{"formula": "Al6N5As", "sg": "R3", "case": "+1% biaxial strain in the (0001) plane, other dimensions held", "xc": "rSCAN", "me* [m_e]": 0.26}
{"formula": "uranium copper silicide UCu₂Si₂", "sg": "#139", "xc": "DFT (PBEsol)", "electronic density of states near the Fermi level (within about 0.2 eV) [states/eV per atom]": 1.376, "spin polarisation in the vicinity of the Fermi level [%]": 72.35, "polycrystalline shear modulus in the Voigt-Reuss-Hill approximation [GPa]": 78.29, "polycrystalline Young's modulus (Hill) [GPa]": 199.1, "elastic constant C11 [GPa]": 237.7, "elastic constant C12 [GPa]": 78.32}
{"formula": "Mn14RuCo", "sg": "P4/mmm", "xc": "DFT (PBEsol)", "formation energy [eV atom⁻¹]": 0.02}
{"formula": "Al3N2P", "sg": "Cmc21", "case": "on the lattice of Ga3N2P", "xc": "hybrid DFT (HSE06)", "remark": "doubtful", "me* [m_e]": 0.39}
{"formula": "GeSiC", "sg": "#119", "case": "-1.5% equibiaxial strain in (001)", "xc": "DFT (PBEsol)", "volume [A^3/atom]": 13.5}
{"formula": "lutetium aluminum niobium oxide Lu₂AlNbO₇", "sg": "#8", "case": "+0.8% equibiaxial strain in (001)", "xc": "DFT (r2SCAN)", "theoretical smallest valence-to-conduction band gap at the same k-point [eV]": 4.564}
{"formula": "Sn₃S₄Te₂", "sg": "#156", "xc": "DFT (r2SCAN)", "electronic density of states near the Fermi level (within about 0.2 eV) [states/eV per atom]": 0.227}
{"formula": "gold scandium oxide AuScO₂", "sg": "#166", "xc": "hybrid DFT (HSE06)", "θD^el [K]": 337.9}
{"formula": "magnesium tungsten manganese boride MgWMn₂B₄", "sg": "#47", "case": "lattice parameters set to MgCrMn₂B₄ values", "xc": "PBEsol+DMFT", "max. long-lived d moment (PM state) [Bohr magnetons]": 0.485, "max. d-shell μ_inst [Bohr magnetons]": 1.929, "effective mass enhancement": 1.536}
{"formula": "Ag₂Bi₂ZrO₄Se₂", "sg": "#139", "case": "+0.75% equibiaxial strain in (001)", "xc": "mBJ", "me* [m_e]": 0.29}
{"formula": "CsGeBiCl₆", "sg": "#149", "xc": "PET-OMAD-S (machine-learned potential)", "volume [A^3/atom]": 35.5}
{"formula": "In₂Al₅As₄P₃", "sg": "#160", "case": "pressurized to 1 GPa", "xc": "hybrid DFT (HSE06)", "theoretical electronic band gap [eV]": 1.43}
{"formula": "Fe-Mn-Pd-Ni compound Fe₃Mn₂PdNi₆", "sg": "#25", "xc": "hybrid DFT (HSE06)", "remark": "doubtful: the cell isn't fully relaxed", "volume [A^3/atom]": 12.5}
{"formula": "Co4NiSi5", "sg": "P4/m", "xc": "hybrid DFT (HSE06)", "theoretical electronic band gap [eV]": 0.00}
{"formula": "CuBi₂S₃F", "sg": "#11", "case": "+2% [010] uniaxial strain, lateral dimensions fixed", "xc": "PET-OMat-S+D3(BJ) (machine-learned potential)", "total energy per atom referenced to zero strain [meV per atom]": 2.027, "axial stress under uniaxial loading (tensile positive) [GPa]": 1.621}
{"formula": "magnesium mercury zinc telluride MgHgZn₃Te₅", "sg": "#44", "xc": "hybrid DFT (HSE06)", "theoretical smallest valence-to-conduction band gap at the same k-point [eV]": 1.662}
{"formula": "Y-Pd-In compound Y₃PdIn₅", "sg": "#189", "xc": "hybrid DFT (HSE06)", "volume [A^3/atom]": 24.0}
{"formula": "La-Cu-Au-Sn compound La₂CuAu₃Sn₄", "sg": "#115", "case": "+1.6% equibiaxial strain in (110)", "xc": "MACE-MPA-0 (machine-learned potential)", "total energy per atom referenced to zero strain [meV per atom]": 3.831, "mean in-plane stress (negative in compression) [GPa]": 1.563}
{"formula": "Ta-Ir compound Ta₉Ir", "sg": "#12", "case": "uniaxially strained by -1% along [010]", "xc": "DFT (PBEsol)", "theoretical electronic band gap [eV]": 0.00}
{"formula": "Zr6Si2BC", "sg": "C2/m", "xc": "DFT (PBEsol)", "volume [A^3/atom]": 17.1}
{"formula": "KHg₂PSe₄", "sg": "#23", "xc": "DFT (PBEsol)", "remark": "doubtful", "average ε∞": 16.22, "static refractive index n(0) averaged over directions": 4.027}
{"formula": "Nb-Mo-Ir compound NbMoIr₆", "sg": "#187", "case": "uniaxially strained by +0.8% along [11̄00]", "xc": "DFT (r2SCAN)", "cell length a [Å]": 5.564, "c-axis lattice parameter [Å]": 4.416, "theoretical density [g/cm^3]": 18.92, "avg. NN distance rNN [Å]": 2.720, "min. Ir–1NN distance [Å]": 2.708, "distance from Ir to its farthest first-shell neighbor [Å]": 2.839}
{"formula": "In₄AlP₄As", "sg": "#160", "case": "-1% equibiaxial strain in (112̄0)", "xc": "PET-OMAD-S+D3(BJ) (machine-learned potential)", "total energy per atom referenced to zero strain [meV per atom]": 1.874, "mean in-plane stress (negative in compression) [GPa]": -1.275}
{"formula": "Ti-Fe-Co compound Ti₂FeCo₂", "sg": "#71", "case": "uniaxially strained by +2% along [001]", "xc": "DFT (r2SCAN)", "remark": "doubtful", "net magnetic moment μ [μB/atom]": 0.53}